Calculated properties

compound & space group & system & lab value & theory & remark & result \\
\hline
IrCuIn₄ & P4/mmm & - & - & r2SCAN meta-GGA & - & D(E) averaged from about 0.4 eV below to about 0.4 eV above E_F 0.415 states/eV per atom \\
Ga2TeSe & P63mc & sheet, 1 layer & - & DFT-LDA & - & m_h* (harmonic average over directions) 0.199 m₀ \\
CuInS₂ (copper indium disulfide) & R3m & neutral S vacancy (VS) (next to 3 Cu and 1 In), 28-atom cell, from the pure elements & - & r2SCAN meta-GGA & - & formation energy 1.24 eV \\
WC-type tantalum mononitride & - & (112̄0) surface plane, 4.4 Å film & bulk TaN (ε, hexagonal, P-62m): band gap = 0 eV (a metal, no gap) & optB88-vdW & - & calculated band gap E_g 0.00 eV \\
LiSr2CuO4 & P4/mmm & neutral Cu-on-Li antisite, 32-atom cell & - & HSE06 hybrid DFT & - & calculated largest gap near E_F 0.537 eV \\
In₃Ga₂P₂Sb₃ & R3m & (112̄0) surface plane, 8.6 Å film & - & r2SCAN meta-GGA & - & CBM depth below vacuum 3.87 eV \\
Co3AuSn2 & P-3m1 & (10-10) surface, 7.5 Å film & - & HSE06 hybrid DFT & - & calculated band gap E_g 0.00 eV \\
In₃S₄ & I4₁/amd & substitutional Zn impurity at the In site (ZnIn) (6-fold site), 1 in 12 & - & r2SCAN meta-GGA & - & D(E) averaged from about 0.4 eV below to about 0.4 eV above E_F 0.277 states/eV per atom \\
NbWGeSi3 & P4mm & neutral N interstitial, 24-atom cell, from the pure elements & - & SevenNet-0 (machine-learned potential) & - & formation energy 1.34 eV \\
BaSrMgIn & F-43m & (110) surface, 8.8 Å film & - & r2SCAN+D3(BJ) & doubtful & D(E) averaged from about 0.2 eV below to about 0.2 eV above E_F 0.875 states/eV per atom \\
V₃AsN & Cmcm & substitutional P impurity at the N site (P_N), 1 in 6 & - & mBEEF & doubtful: it includes the strain energy of another functional's geometry & substitution energy 2.77 eV \\
Cu2SnTe2S & Cc & - & - & SevenNet-0 (machine-learned potential) & - & bulk modulus 48 GPa \\
Ga₃Al₅P₅As₃ & Cm & substitutional Si impurity at the Al site (SiAl) (site 2 of 5), 5% Si & - & DFT-LDA & - & calculated largest gap near E_F 1.276 eV; calculated highest occupied to lowest unoccupied eigenvalue gap 0.000 eV \\
V₅Mo & C2/m & (110) surface plane, 11.0 Å film & - & r2SCAN meta-GGA & - & average distance from each atom to its closest neighbor 2.465 angstrom; height difference between the highest and lowest nuclei in the film 9.470 angstrom; closest atom–atom distance 2.352 angstrom \\
Ga3NPSb & P3m1 & (11-20) surface, 7.5 Å film & - & r2SCAN+SOC & - & ionisation energy 4.92 eV \\
HfTiVSe₆ & Cm & free-standing 2D crystal, 1 layer & - & vdW-DF-cx & - & D(E) averaged from about 0.2 eV below to about 0.2 eV above E_F 0.504 states/eV per atom; spin polarisation near the Fermi level 82.21 %; maximum local spin moment 1.290 Bohr magnetons \\
BaPd₂Ga & R3̄m & (112̄0) surface plane, 8.8 Å film & - & HSE06 hybrid DFT & - & work function 3.04 eV \\
Sr3Cu2Ge3 & Cmcm & (110) surface, 7.9 Å film & - & WC & - & D(E) averaged from about 0.2 eV below to about 0.2 eV above E_F 0.783 states/eV per atom \\
WSnS4 & Pmmn & sheet, 4 layers & - & r2SCAN+rVV10 & - & work function 6.08 eV \\
Hf4CuZn & P4/mmm & (110) surface, 4.5 Å film & - & r2SCAN meta-GGA & - & average distance from each atom to its closest neighbor 2.696 angstrom; height difference between the highest and lowest nuclei in the film 2.889 angstrom; closest atom–atom distance 2.575 angstrom \\
SrNi3Ge2 & P63/mmc & (10-10) surface, 10.4 Å film & - & r2SCAN meta-GGA & - & work function 4.25 eV \\
Hf3Zr4CN6 & P1 & - & - & r2SCAN meta-GGA & - & cell parameter a 3.233 angstrom; b-axis lattice constant 5.614 angstrom; c-axis length 9.723 angstrom \\
YHfGe & P4/nmm & neutral Hf vacancy (VHf), 24-atom cell & - & r2SCAN meta-GGA & - & D(E) averaged from about 0.4 eV below to about 0.4 eV above E_F 0.790 states/eV per atom \\
ZnWF₆ & R3̄ & neutral W vacancy (VW), 32-atom cell & - & WC & - & D(E) averaged from about 0.4 eV below to about 0.4 eV above E_F 0.630 states/eV per atom \\
LaAg8Te6 & R-3 & Sb substituting for Ag (7-fold site), 1 in 16 & - & r2SCAN meta-GGA & - & D(E) averaged from about 0.4 eV below to about 0.4 eV above E_F 0.065 states/eV per atom \\
HfZrS₂Se₂ & - & free-standing 2D crystal & - & r2SCAN meta-GGA & - & ionisation energy 6.26 eV \\
Pt₃ZrTeSe₇ & P3m1 & substitutional Br impurity at the Se site (BrSe) (site 7 of 7), 1 in 21 & - & optB88-vdW & - & D(E) averaged from about 0.4 eV below to about 0.4 eV above E_F 0.303 states/eV per atom \\
Sr₂MgAg & P4/mmm & (110) surface plane, 11.1 Å film & - & r2SCAN meta-GGA & - & surface energy per unit area 0.48 J/m^2 \\
MgNi₂Sb & Fm3̄m & (110) surface plane, 4.3 Å film & - & r2SCAN meta-GGA & - & average distance from each atom to its closest neighbor 2.555 angstrom; height difference between the highest and lowest nuclei in the film 2.830 angstrom; closest atom–atom distance 2.553 angstrom \\
KAgO₂ & Cmcm & - & - & r2SCAN meta-GGA & - & mass density 3.985 g/cm³; average distance from each atom to its closest neighbor 2.166 angstrom; cell parameter a 4.146 angstrom; b-axis lattice constant 12.15 angstrom; c-axis length 5.920 angstrom; average bond length from K to its 6 closest atoms 2.750 angstrom \\
Ag₃Cu₄ & R3 & substitutional Li impurity at the Cu site (LiCu) (site 1 of 2), 25% Li & - & r2SCAN meta-GGA & - & D(E) averaged from about 0.4 eV below to about 0.4 eV above E_F 0.264 states/eV per atom \\
LuAG (lutetium aluminum garnet) & - & substitutional Y impurity at the Lu site (YLu), 1 in 12 & - & AM05 & doubtful: it includes the strain energy of another functional's geometry & substitution energy -0.25 eV \\